Computed values

[r2SCAN+rVV10] LiCa3AlAs2S2 [No. 160]: heat of formation = -1.65 eV/atom
[DFT-r2SCAN] double perovskite Sr2ScTaO6 [No. 14]: heat of formation = -3.51 eV/atom